First-principles data

Within r2SCAN + T-matrix, W substituting for Al in α-Al2O3 (R-3c) (uncharged, 3 unpaired e⁻) (remark: not checked against measurements; leaves out scattering by the defect's spin or reorientation) is found to have a lowest frequency of resonant phonon scattering, identified from phase shifts, sharp or broad of 4.0 THz.

Within DD-PBE0 on HSE06 geometries, Hg substituting for Ga in wurtzite GaN (charge +1, spin 1, about Cs symmetry, nucleus: N with 3 Ga at 1.95 to 1.96 Å and 1 Hg at 2.29 Å, with the most spin, mean of 2 alike) is found to have an a_iso(¹⁴N) of 8.90 MHz, a nitrogen-14 anisotropic hyperfine parameter (A∥ − a)/2 of 12.1 MHz, a CQ(¹⁴N) of 3.77 MHz and an integrated spin magnetization in the atom's Voronoi volume of 0.512 electrons.

Within r2SCAN+rVV10, a surface F atom (bonded to Hf of the adsorbate; accepting 2 H bonds from N; 0.7 Å above the adsorbate-free surface's top heavy atom) beside reacted HfCp2Me2 (split into C11H13FHf (with F from the slab, with no bond to the surface) and CH3 (on Si)) on β-Si3N4(0001) with 6.0 F and 6.0 NH per nm² (coverage 0.67 per nm²) (remark: other products may be lower) is found to have a F–Hf(ads) bond length of 1.96 angstrom and a shortest accepted hydrogen-bond distance r(H···A) with N as donor of 2.06 angstrom.

the aqueous cleavage of the Si-Ge bond of SiH(GeH3)2-GeH3 (a cluster model of SiGe) by acid hydrolysis with H3O⁺ (3 further explicit waters, etchant at 1 mol/L, direct path with no adduct) was studied in ωB97M-V/SMD//B3LYP-D4 (remark: this method missed its lab check; probably too high, as the hydronium must stay beside the bond), where its free energy of the pre-reaction complex with respect to the isolated reactants at 25 °C equals 34.7 kJ mol⁻¹, its relative Gibbs energy of the TS at 25 °C (Si-O formation, Si-Ge cleavage and 2 H transfers, separated reactants = 0) equals 170.9 kJ mol⁻¹ and its ΔGPC relative to isolated reactants (T = 25 °C) equals -3.1 kJ mol⁻¹.

An atomic B adsorbate on the (111)-oriented surface of Cu (Fm-3m) (unreconstructed vicinal (557), step type: A (close-packed, square microfacet), terrace width: 12.4 Å, coverage: 1 B/7.6 Å of step) was studied in r2SCAN+rVV10 on rescaled PBEsol geometries (remark: this method missed its lab check), where its step-edge binding energy Eb (most favourable terrace site to most favourable step site, positive for attraction to the step) equals 1.13 eV, its change in step formation energy per unit length when B moves from a terrace site to a step site equals -149 meV/Å, its log10 enrichment factor of the preferred step site over the preferred terrace site from dilute-limit Boltzmann statistics at 25 °C equals 19.1, its log10 enrichment factor of the preferred step site over the preferred terrace site from dilute-limit Boltzmann statistics at 200 °C equals 12.0 and its log10 enrichment factor of the preferred step site over the preferred terrace site from dilute-limit Boltzmann statistics at 400 °C equals 8.5.

The etch step (*NH)2(*O)SiF + HF(g) + H2O(g) → (*NH)2SiF2 + *OH + H2O(g) (HF breaking the Si-O back bond, with H2O as the proton's relay) on amorphous Si2N2O surface bearing 1.7 NH2 groups, 3.4 OH groups and 3.4 NH groups per square nanometer (cleaving the 1.64 Å bond of the Si initially bound to F, O, N and N at 1.59, 1.64, 1.69 and 1.71 Å, respectively, 1.18 nm² slab cell) was studied in transition-state theory on HSE06-D3(BJ)//r2SCAN+rVV10 (remark: r2SCAN+rVV10 missed its lab check on barriers; a lower path may exist; a proton is already shared or passed in the adsorbed state; its edge-sharing tetrahedra may be unusually reactive; one patch of a glass that a learned potential made; one site of one small amorphous model; the surface is metastable, as it has a lower form), where its base-10 logarithm of the first-order rate constant in s⁻¹ for reaction of the adsorbed reactant at 25 °C equals -28.8, its base-10 logarithm of the first-order rate constant in s⁻¹ for reaction of the adsorbed reactant at 250 °C equals -11.2 and its base-10 logarithm of the first-order rate constant in s⁻¹ for reaction of the adsorbed reactant at 600 °C equals -1.9.

Ir substituting for Ti in rutile TiO2 (P42/mnm) (spin state with total moment 2 μB for defect charge +3 and 3 μB for defect charge +2) was studied in HSE06 hybrid DFT (remark: the spin is unsure; depends on the cell's size; the host also self-traps holes; such barriers missed their lab check, and real ones can be far lower), where its classical hole capture barrier at charge +2 from the configuration coordinate diagram equals 0.02 eV and its ΔEb for h⁺ capture (Marcus), initial charge state +2 equals 0.02 eV.

Within r2SCAN meta-GGA, an O atom (bonded to 2 In and 2 Zn; 3.49 Å from the defect) at an O vacancy holding one H (charge -1; as H on metal; the missing O was bonded to 2 In, 1 Ga and 1 Zn; nearest metals Ga at 1.8 Å, In at 2.1 Å, In at 2.2 Å, Zn at 2.2 Å and In at 3.5 Å) in amorphous In-Ga-Zn-O (In:Ga:Zn = 5:1:3) (remark: not checked against measurements; a learned potential made the glass; it may ionize in a larger cell; metals trap two of the electrons, and in HSE06 such forms are almost never as stable as charge +1; without the cell's charged background, about 0.2 eV higher per unit of positive charge; with the core hole its sign may differ) is found to have an initial-state contribution to the O 1s binding energy shift from the average over O atoms in the defect-free film of -0.42 eV and an initial-state ΔBE(O 1s) vs. the same atom without the defect of -0.10 eV.

Within r2SCAN meta-GGA, V_Ga near the interface of Al2O3 with the As-terminated (001) face of In0.5Ga0.5As (5.4 Å into the In0.5Ga0.5As from interface 1, the upper As-terminated (001) face of In0.5Ga0.5As against Al2O3, at a site bonded to 4 As, Fermi level at the VBM of In0.5Ga0.5As, against α-Ga) (remark: one site in one model; the defect moves or rebonds away from this site; not converged with the cell's size; not checked against measurements) is found to have a formation energy (q = 0) of 3.02 eV.

a van der Waals heterobilayer of MgCl2 on GaS, antiparallel, sliding AbbA BaC → AbbA CbA (atomic planes listed from the bottom, A/B/C for anions, layers strained to share one in-plane unit cell) was studied in r2SCAN+rVV10 (remark: not checked against measurements), where its barrier for layer sliding away from the AbbA BaC registry equals 11.31 meV per unit cell, its sliding barrier per area (out of AbbA BaC stacking) equals 1.014 meV/Å² and its sliding barrier out of AbbA CbA stacking equals 9.80 meV per unit cell.

Within r2SCAN+rVV10, the band of the rock of CH3 bonded to C (mixed with the C-C stretch of CH3 bonded to C; 2 modes per cell) at the reacting site after the step O-H* + Ru(EtCp)(dmpd) → O-Ru(EtCp)* + Hdmpd (dmpd = 2,4-dimethylpentadienyl) on α-cristobalite SiO2(101) with 4.9 single silanols per nm² (1.6 nm² cell) (remark: the product may have lower forms) is found to have a contrib. of named motion to band of 38 %.

Within harmonic transition-state theory on r2SCAN+rVV10//rev-vdW-DF2, the reaction Ru(C2H5)Cp(CO)2* → RuCp(CO)2* + C2H5* on Ru(10-15) precovered with 8.9 O per nm² (in-plane cell area 1.69 nm²) (remark: the same calculation in rev-vdW-DF2 missed its lab check on clean surfaces' barriers; the layer rearranges into a higher form than its reference, and a lower one may exist; the layer has a lower arrangement that the search missed; the program warned about an electronic state; the search may have missed a lower arrangement of the layer; may be too fast, as any rise to the separated fragments isn't counted) is found to have a log10 kf(200 °C) in s⁻¹ of 4.8, a log10 kf(300 °C) in s⁻¹ of 6.4 and a log10 kf(400 °C) in s⁻¹ of 7.6.

the Si vacancy near the interface of a SiO2 layer on 4H-SiC(1-100) (on the 4H-SiC side, 3.7 Å from interface 1, site with 4 C nearest neighbors) was studied in HSE06 hybrid DFT (remark: one site in one model; the defect moves or rebonds away from this site; this method missed its lab check), where its ε_vert(+2 → +1) − E_VBM of 4H-SiC equals 1.57 eV, its relaxation energy after the vertical transition from charge +2 to +1 equals 0.37 eV, its ε_vert(+1 → +2) − E_VBM of 4H-SiC equals 0.81 eV, its relaxation energy after the vertical transition from charge +1 to +2 equals 0.38 eV and its mass-weighted atomic displacement on charge capture or emission, ΔQ (+2/+1) equals 0.9 amu^½ Å.

The recoil ejection of In from the surface of bare bixbyite In2O3(111) (kick along the outward normal to the In atom, which has 5 In-O bonds to the surface and lies 0.87 Å below the highest atom, 1.78 nm² cell at 0 K) was studied in PBEsol on r2SCAN geometries (remark: not checked against measurements), where its vertical dissociation energy for removing a neutral indium atom at fixed geometry equals 11.97 eV.

A Cl atom (in Cl3Si; bonded to Si; one of 3 alike) of the adsorbed product of the step SiCl4 → SiCl3* + Cl* on pristine platinum (111) substrate (adsorbed at a surface density of 0.94 × 10¹⁴ per cm²) was studied in RPBE ΔSCF on r2SCAN+rVV10 geometries (remark: its lab check passed, but had no case like this; the program warned about the relaxation's electronic state; the product may have lower forms), where its Cl 2p3/2 core-level binding energy relative to EF (calibrated against one experimental peak) equals 198.71 eV.

interstitial H near the interface of amorphous La2O3 on amorphous HfO2 (3.8 Å into the amorphous HfO2 from interface 1, bonded to 1 O at charge +1, bonded to 2 Hf + 2 La at charge -1) was studied in HSE06 hybrid DFT (remark: one site in one model; its depth differs with its charge), where its total spin magnetic moment (q = +1) equals 0.00 Bohr magnetons, its nearest-neighbor distance of the H atom, to O, charge state +1 equals 0.983 angstrom and its IAO charge on the hydrogen atom (q = +1) equals 0.35 e.